Q: What does optB88-vdW give for Mo2WTe6 (space group C2/m)?
A: The density of states within about 0.2 eV of the Fermi level is 0.606 states/eV per atom.

Task: estimate the r²SCAN result for cubic Y4Po3Te (space group Pm-3m).
Answer: density of states within about 0.2 eV of the Fermi level 0.603 states/eV per atom